CaCd2P2 (space group P-3m1) by BEEF-vdW => magnetic moment per atom 0.00 μ_B/atom
Be3SiO5 (space group P21) by r2SCAN => magnetic moment per atom 0.00 μ_B/atom
LiCa2SiN3 (space group C2/m) by HSE06 => magnetic moment per atom 0.00 μ_B/atom
Cs2Co3F12 (space group C2/m) by r2SCAN+U (remark: the magnetic order is undecided) => magnetic moment per atom 0.06 μ_B/atom